Crystal	Space group	Case	Functional	Remark	Result
cesium copper sulfide (CsCuS4)	P2_12_12_1	As-on-S substitution, Wyckoff site 4a, (x, y, z) = (0.15, 0.36, 0.85), atomic chemical potentials minimizing the defect formation energy	r²SCAN+rVV10 with HSE06 band edges	-	formation energy with Fermi level in mid gap 1.13 eV
TiRu4Al3	I4/mmm	(101) surface, ending in half a plane of Ru over Al, Ru, Al, Ru and Al	DFT-r2SCAN	-	work function 4.6 eV
CaGe3S4	Pm	-	r²SCAN+rVV10	-	nearest neighbours (Ge–S) 2.35 Å; nearest neighbours (Ca–S) 2.84 Å
W(PO4)F	C2/c	(11-1) surface, ending in O over P	r²SCAN+U	-	outer atoms move out from slab middle (O) 0.13 Å
mercury cadmium telluride (HgCd3Te4)	I-42m	vacant Hg site	r²SCAN+rVV10 with HSE06 band edges	-	emission width at 300 K (electron capture at charge -1) 0.32 eV
MgBeS2	I-42d	S vacancy	DFT-HSE06	-	transition level above valence band (+2/+1) 2.19 eV; transition level below conduction band (+2/+1) 1.99 eV; transition level above valence band (+1/0) 2.42 eV; transition level below conduction band (+1/0) 1.76 eV
LaTlGeSe4	Pbca	Sb-on-Ge substitution, under the most favorable growth conditions for the defect	r²SCAN+rVV10 with HSE06 band edges	further charges may be stable	formation energy with Fermi level in mid gap 1.04 eV
2H-WSe2	P63/mmc	N on Se's site next to a vacancy of W	DFT-r2SCAN	-	transition level above valence band (-1/-2) 0.63 eV; transition level above valence band (-2/-3) 1.03 eV
strontium bismuth vanadium oxide (Sr2BiV3O11)	P-1	(001) slab, O termination above O and SrBiO	DFT-r2SCAN	-	calculated gap at face 2.93 eV
Ca5(BO3)3F	Cm	interstitial O	r²SCAN with HSE06 band edges	-	zero phonon line (electron capture at charge 0) 3.68 eV; relaxation energy (electron capture at charge 0) 4.27 eV
In2Te2Se	Cc	Te-on-Se antisite defect	DD-RSH-CAM	-	transition level above valence band (+1/0) 0.20 eV; transition level below conduction band (+1/0) 1.74 eV
monoclinic HfO2	P2_1/c	defect pair of a vacant Hf site and a Nb-on-Hf substitution	DFT-HSE06	the host may rearrange around Nb_Hf–v_Hf(0); Nb_Hf–v_Hf can rearrange into a lower defect	metastable transition level above valence band (0/-1) 1.96 eV; metastable transition level below conduction band (0/-1) 3.73 eV